First-principles data

According to HSE06, Rb3Cu2Ge2Cl13 (Pmm2) has a computed E_gap of 0.69 eV.
According to HSE06, Sr3PBr3 (Pm-3m) has a computed E_gap of 2.28 eV.
According to r²SCAN, lithium tungstate(IV) has a computed E_gap of 4.17 eV. In experiments on Li2WO4 (R-3), the optical gap is 3.5 eV (indirect allowed Tauc fit, UV-Vis Kubelka-Munk Tauc plot).
At the r²SCAN level, Hf3CoB3 (Cmcm) shows a computed E_gap of 0.00 eV.
At the HSE06 level, K2Li2GeS4 (C222) shows a computed E_gap of 3.54 eV.
At the HSE06 level, Ni2MnI2 (P-3m1) shows a computed E_gap of 1.35 eV.
According to DD-r2SCANH with spin-orbit coupling, YCl3 (R-3) has a computed E_gap of 8.11 eV.
According to HSE06, Li2BaSi (Pmmn) has a computed E_gap of 0.00 eV.
At the HSE06 level, CaH(BH4) (P3m1) shows a computed E_gap of 4.26 eV.
At the HSE06 level, zirconium disulfide (P63mc) shows a computed E_gap of 1.78 eV. When ZrS2 (phase not stated) is measured, the band gap is 1.68 eV (indirect).
At the r2SCANh level, chalcopyrite Ga0.5Al0.5As (I-42d) shows a computed E_gap of 2.22 eV.
At the r2SCAN+D4 level, phosphorus trifluoride (P63mc) shows a computed E_gap of 6.27 eV.
At the r2SCAN+U level, CdFeO3 (P-1) shows a computed E_gap of 0.86 eV.
At the r²SCAN level, CsPtF6 (R-3m) shows a computed E_gap of 0.23 eV.
According to r²SCAN, KLiSrH4 (I4mm) has a computed E_gap of 3.54 eV.
At the r2SCAN+U level, VHPO4 (Cmc21) shows a computed E_gap of 2.98 eV.
At the an optimally tuned hybrid with spin-orbit coupling level, rock-salt calcium selenide (Fm-3m) shows a computed E_gap of 3.65 eV. Experimentally, it has a band gap of 3.85 eV (NaCl type, single crystal, 2 K, indirect, X conduction band to Γ valence band).
According to r²SCAN, Li2BeH4 (F-43m) has a computed E_gap of 4.01 eV.
According to r2SCAN+rVV10, KLuZnSe3 (Cmcm) has a computed E_gap of 2.54 eV.
According to r2SCAN+U, NiMnAc2O6 (I4/m) has a computed E_gap of 1.54 eV.
At the r²SCAN level, vanadium ferrite (Imma) shows a computed E_gap of 0.00 eV.
At the r²SCAN level, RbAg2NbSe4 (C2/m) shows a computed E_gap of 1.58 eV.
According to r2SCAN+U, CoVO4 (Imma) (spin-restricted) has a computed E_gap of 0.36 eV.
According to HSE06, LuAP (C2/c) has a computed E_gap of 5.92 eV.
According to r2SCAN+rVV10, K6HgCl8 (Fm-3m) has a computed E_gap of 3.27 eV.
According to HSE06, RaMgAcTaO6 (R-3m) has a computed E_gap of 5.38 eV.
According to r²SCAN, Ca2Mn3Fe (C2) has a computed E_gap of 0.00 eV.
According to HSE06, ordered K1.5Na1.5AuS2 (R32) has a computed E_gap of 3.42 eV.
According to HSE06, NaAu3HfSe4 (P-43m) has a computed E_gap of 0.95 eV.
According to r2SCAN+rVV10, AlSeCl7 (P3) has a computed E_gap of 2.50 eV.
At the r2SCAN+U level, nickel manganite (Imma) shows a computed E_gap of 0.81 eV.
According to HSE06 with spin-orbit coupling, Rb2LiScSb2 (P-4m2) has a computed E_gap of 1.75 eV.